Simulation summary

Within r²SCAN, Ir [Fm-3m] (in compression along [110], other stresses relaxed) (remark: past the first instability in r2SCAN) is found to have a deformation energy (19% compressive strain) of 1782.4 meV atom⁻¹, a deformation energy (20% compressive strain) of 1985.9 meV atom⁻¹ and a deformation energy (22% compressive strain) of 2473.8 meV atom⁻¹.